DFT results

Compound; Symmetry; System; Method; Remark; Conduction band minimum below the vacuum level [eV]; observed
thortveitite-type Sc2Ge2O7; -; (010) slab, outermost layer Sc, subsurface 2 O, from the bulk band edges; HSE06 hybrid DFT; -; 1.8; -
Ti2ThO6; C2/c; (31-1) slab, outermost layer 2 O, subsurface O, from the bulk band edges; HSE06 hybrid DFT; -; 2.9; -
InCuAgF6; C2/c; (110) slab, outermost layer CuF2 (out of CuInF3), subsurface F, InF (out of CuInF3) and Ag2F4, from the bulk band edges; HSE06 hybrid DFT; -; 2.9; -
SiO2; Fd-3m; (111) slab, outermost layer half a layer of O, subsurface Si, from the bulk band edges; r2SCAN meta-GGA; -; 4.4; SiO2 (amorphous): electron affinity = 0.9 eV (300 K, approximate)
Ni4Ti3Sb4; I-42m; (001) slab, outermost layer half a layer of Ni, subsurface Sb, from the bulk band edges; r2SCAN meta-GGA; -; 3.7; -
W3MoS8; P-6m2; (0001) surface, ending in S over W, S, S, W, S, S and Mo, from the bulk band edges; r2SCAN+rVV10; -; 4.4; -
CoFeO(PO4); Pnma; (001) surface, ending in 2 O over Fe, from the bulk band edges; r2SCAN+U; -; 4.3; -
Ga2ZnSiAs4; I-42m; (110) slab, outermost layer Ga2As2, subsurface ZnSiAs2, from the bulk band edges; r2SCAN meta-GGA; -; 3.9; -
Ba2ZnN2; I4/mmm; (101) surface, ending in Ba over N, from the bulk band edges; r2SCAN meta-GGA; The ionisation energy lies outside the usual range, so it may be wrong; 0.9; -
C14H16CdN2O6S; C2/c; (001) slab, outermost layer H, subsurface 2 O, from the bulk band edges; HSE06 hybrid DFT; -; 2.9; -
ZnSr2Si2O7; P-421m; (110) slab, outermost layer SiO, subsurface 2 O, from the bulk band edges; r2SCAN meta-GGA; -; 2.1; -
Bi4Sr8OF2; I4/mmm; (001) slab, outermost layer Sr, subsurface Bi, from the bulk band edges; r2SCAN+rVV10; -; 1.9; -
BaLa2Cr2TiO9; Cmmm; (111) surface, ending in O (out of BaTiO) over half a plane of O, LaCr (out of LaCrO) and 2 O, from the bulk band edges; r2SCAN+U; -; 2.9; -
In7GaO12; C2/c; (110) surface, ending in InO2 over In2O2, from the bulk band edges; r2SCAN meta-GGA; -; 4.6; -
Sn3BaO4; P-62c; (11-20) slab, outermost layer half a layer of Sn, subsurface half a layer of O, half a layer of Sn and BaO, from the bulk band edges; HSE06 hybrid DFT; -; 1.9; -
CuIn5S8; F-43m; (110) surface, ending in half a plane of In2S4 over CuIn3S4, from the bulk band edges; r2SCAN meta-GGA; -; 5.4; -